Calculated properties

Pb₅Se₅S (C2/m) by optB88-vdW (remark: doubtful: it includes the strain energy of another functional's geometry) → ΔHf -0.48 eV atom⁻¹
AgHS (Aem2), sheet, 1 layer by r2SCAN+rVV10 (remark: doubtful: it includes the strain energy of another functional's geometry) → ΔHf -0.11 eV atom⁻¹